DFT results

Compound, Symmetry, Functional, Result
ZrRhZn, P-62m, r2SCAN meta-GGA, Rh–Zn nearest-neighbor distance 2.57 angstrom; Zr–Rh nearest-neighbor distance 2.77 angstrom
trolleite (Al4(PO4)3(OH)3), -, r2SCAN meta-GGA, H–O nearest-neighbor distance 0.97 angstrom; P–O nearest-neighbor distance 1.50 angstrom; Al–O nearest-neighbor distance 1.79 angstrom
KAgBeBr4, P21/m, r2SCAN+rVV10, Be–Br nearest-neighbor distance 2.17 angstrom; Ag–Br nearest-neighbor distance 2.71 angstrom; K–Br nearest-neighbor distance 3.23 angstrom
Mg1 O1 Zr3, "Pm-3m, no. 221", r2SCAN meta-GGA, Zr–O nearest-neighbor distance 2.25 angstrom; Mg–Zr nearest-neighbor distance 3.19 angstrom
ThRu2B2, Fddd, r2SCAN meta-GGA, Ru–B nearest-neighbor distance 2.08 angstrom; Th–B nearest-neighbor distance 2.87 angstrom
Ir1 La4 Rh2, "Fdd2, no. 43", r2SCAN meta-GGA, La–Rh nearest-neighbor distance 2.84 angstrom; La–Ir nearest-neighbor distance 2.87 angstrom
Ir6 Rh5 Zn1, "Immm, no. 71", r2SCAN meta-GGA, Rh–Ir nearest-neighbor distance 2.68 angstrom; nearest-neighbour Rh–Rh distance 2.69 angstrom; Rh–Zn nearest-neighbor distance 2.70 angstrom
AgBr2Cl5, P1, r2SCAN+rVV10, nearest-neighbour Cl–Cl distance 2.15 angstrom; Br–Cl nearest-neighbor distance 2.23 angstrom; Ag–Cl nearest-neighbor distance 2.47 angstrom